When a surface Si atom (bonded to 4 Ni and Si, and to Si of the adsorbate; 0.1 Å above the adsorbate-free surface's top heavy atom; one of 2 alike) beside intact adsorbed SiCl2 on bare, unpassivated NiSi(010) (space group No. 62, Pnma setting, b shortest) (coverage = 0.89/nm2) is calculated with r2SCAN on r2SCAN+rVV10 geometries (remark: the thin slab distorts; the surface is metastable, as it has a lower form; at best metastable, as a reacted form is lower), the atoms-in-molecules (AIM) charge on Si in the ground state is 0.28 e and the net Bader charge of the core-ionized silicon atom, core-hole charge included is -0.71 e.
We ran r2SCAN on r2SCAN+rVV10 geometries on a surface Si atom (bonded to 3 Si, and to Si of the adsorbate; 0.3 Å below the adsorbate-free surface's top heavy atom; one of 3 alike) beside the adsorbed product of the step SiCl3* → SiCl2* + Cl* (earlier: Si2Cl6 dissociates at its bond to SiCl3; SiCl3 = trichlorosilyl) on bare Si(100), with buckled dimers (p(2×2)) (coverage 0.85 per nm²) (remark: the product may have lower forms) and found that its atoms-in-molecules (AIM) charge on Si in the ground state is 0.14 e, its net Bader charge of the core-ionized silicon atom, core-hole charge included is -1.40 e and its CLS_max − CLS_min for Si 2p3/2 over like atoms (initial state) is 0.15 eV.
We ran r2SCAN on r2SCAN+rVV10 geometries on a surface Si atom (bonded to 3 Si and 4 Ti, and to Si of the adsorbate; 0.1 Å above the adsorbate-free surface's top heavy atom) beside reacted SiMeCl3 (split into CH3Cl2Si (on Si and Ti) and Cl (on Ti)) on clean C54-TiSi2(001) (coverage = 0.64/nm2) (remark: the thin slab distorts; the surface is metastable, as it has a lower form; other products may be lower) and found that its atoms-in-molecules (AIM) charge on Si in the ground state is -0.18 e and its net Bader charge of the core-ionized silicon atom, core-hole charge included is -1.03 e.
We ran DFT-r2SCAN on a Si atom (bonded to 3 O at 1.64 to 1.65 Å and 1 N at 1.67 Å; bonded to the added N; 3.6 Å into the amorphous SiO2 from the electrode's outer plane) at N on O's site (2.1 Å into the amorphous SiO2 from the electrode's outer plane) in a stack of metal-insulator-metal stack of amorphous HfO2 and amorphous SiO2 with TiN(001) electrodes (oxygen excess of 1.7 nm⁻²) (remark: one small model of the interface; the stack has a lower, rebuilt form) and found that its silicon net charge from Bader partitioning of the ground-state density is 3.31 e and its core-hole-induced increase in on-site electron occupation for bands within about 1 eV of E_F is 0.00.
When a defect pair of O incorporated on the C sublattice and Mg incorporated on the Si sublattice in 4H-silicon carbide (space group P6_3mc) (4H host, complex of charge 0 spanning the Si site (4 C atoms 1.88–1.89 Å away) and the C site (4 Si atoms 1.88–1.90 Å away)) is calculated with DFT-r2SCAN, the mean Bader charge on 3 Si atoms at 2.4 Å from the defect centre is 2.77 e, the mean Bader charge on 3 C atoms at 2.6 Å from the defect centre is -2.76 e, the mean Bader charge on 4 C atoms at 3.2 Å from the defect centre is -2.73 e, the mean Bader charge on 2 C atoms at 3.6 Å from the defect centre is -2.74 e, the mean Bader charge on 2 C atoms at 3.8 Å from the defect centre is -2.74 e and the Bader atomic charge at a single Si site (distance to defect centre: 4.0 Å) is 2.75 e.
We ran r2SCAN on r2SCAN+rVV10 geometries on a Si atom (in H8NSi3; bonded to 4 H and N) of reacted trisilylamine (split into H8NSi3 (on O and Zn) and H (on Zn)) on hydroxylated (0001) surface of wurtzite ZnO with 5.6 bridging OH groups per nm² (coverage = 0.92/nm2) (remark: the slab has an unscreened polarization field; other products may be lower) and found that its atoms-in-molecules (AIM) charge on Si in the ground state is 2.71 e, its net Bader charge of the core-ionized silicon atom, core-hole charge included is 1.92 e and its ΔN_Bader of the adsorbate (core-hole state minus ground state, overestimates charge transfer) is 0.28.
When a defect pair of Si incorporated on the Al sublattice and N incorporated on the O sublattice in rhombohedral lanthanum aluminate (space group R-3c) (charge 0, atom: Si with 1 N at 1.79 Å and 5 O at 1.84 to 1.86 Å, part of the defect) is calculated with DFT-r2SCAN, the QTAIM atomic charge of Si in the ground state is 3.19 e.
We ran r2SCAN on r2SCAN+rVV10 geometries on a surface Si atom (bonded to Si and 2 Ge, and to C of the adsorbate; 1.5 Å below the adsorbate-free surface's top heavy atom) beside reacted AlMe3 (split into C2H7AlO (with OH from the slab, with no bond to the surface) and CH3 (on Si)) on OH/H-terminated Si0.5Ge0.5(100) (OH on Si and H on Ge of each dimer, alternating sides along the row) (coverage = 0.82/nm2) (remark: one random arrangement of the alloy; other products may be lower) and found that its atoms-in-molecules (AIM) charge on Si in the ground state is 0.98 e and its net Bader charge of the core-ionized silicon atom, core-hole charge included is -0.24 e.
When a Si atom (in a molecule with no bond to the surface; bonded to O and 3 C) of intact adsorbed SiMe3(OMe) on Ru(0001) with one hcp-bound O atom per four top-layer Ru atoms (2×2 periodicity) (coverage = 0.99/nm2) is calculated with r2SCAN on r2SCAN+rVV10 geometries, the atoms-in-molecules (AIM) charge on Si in the ground state is 2.88 e.
We ran r2SCAN on r2SCAN+rVV10 geometries on a Si atom (bonded to 2 Cl and Si, and to 2 O of the surface) of intact adsorbed Si2Cl6 on hydroxylated m-ZrO2(-111) at a bridging OH coverage of 4.5 nm⁻² (coverage = 0.75/nm2) (remark: partly dissociated, with a bond stretched by over 18%; a bond of the surface opens) and found that its atoms-in-molecules (AIM) charge on Si in the ground state is 2.53 e, its net Bader charge of the core-ionized silicon atom, core-hole charge included is 1.73 e and its ΔN_Bader of the adsorbate (core-hole state minus ground state, overestimates charge transfer) is 0.40.
When Si_Ni substitutional defect in amorphous Ni55W45 (averaged over the different sites) is calculated with DFT-r2SCAN (remark: a learned potential made the glass), the q_Bader(Si) is -0.04 e, the atoms-in-molecules (AIM) volume of Si is 12.1 Å^3, the Si magmom is 0 Bohr magnetons and the separation of the silicon atom from its closest neighbor is 2.27 angstrom.
When S on N's site next to Si on Al's site in wurtzite AlN (space group P63mc) (charge 0, atom: Si with 3 N at 1.81 to 1.82 Å, 2 Al at 2.41 to 2.42 Å and 1 S at 2.50 Å, part of the defect) is calculated with DFT-r2SCAN, the QTAIM atomic charge of Si in the ground state is 1.60 e.